When MnTiSr2O6 (P4/mmm) is calculated with DFT-LDA (remark: not the ground state), the elastic constant C44 is 122.7 GPa and the largest spin moment on one atom is 2.500 μB.
When WTaCN (R3m) is calculated with MACE-MPA-0 (machine-learned potential) (remark: without LO-TO splitting), the highest zone-center phonon frequency is 496 cm-1.
We ran DFT (PBE) on LaNi2Ge2 (I4/mmm) and found that its density of states within about 0.2 eV of the Fermi level is 0.802 states/eV per atom, its Drude plasma energy (mean over directions) is 4.449 eV, its Drude plasma energy (in the basal plane) is 4.053 eV, its Drude plasma energy (along c) is 5.151 eV, its resistivity times mean free path, ρλ (mean over directions) is 11.76 10⁻¹⁶ Ω m² and its resistivity times mean free path, ρλ (in the basal plane) is 13.15 10⁻¹⁶ Ω m².
We ran DFT (PBEsol) on Al3InN4 (P3m1) (biaxially strained by -1.5% in the (0001) plane, cell otherwise fixed) and found that its mean distance to the nearest neighbour is 1.900 Å, its shortest distance from In to its first shell of neighbours is 2.054 Å and its longest distance from In to its first shell of neighbours is 2.165 Å.
When ScYSi2O7 (C2) ((100) in-plane biaxial strain of -0.8%) is calculated with GW (G₀W₀@PBE), the calculated band gap is 7.49 eV.
We ran DFT (PBE) on Co3MgO4 (Cm) and found that its formation energy is -1.15 eV/atom.
When Pb2HfTiO6 (Fm-3m) is calculated with PBE+U, the bulk modulus is 165 GPa.
When LiPtSc2 (Fm-3m) (cell parameters taken from Sc2PtGa) is calculated with DFT-LDA, the density of states within about 0.2 eV of the Fermi level is 0.679 states/eV per atom and the mean Fermi velocity is 2.507 10⁵ m/s.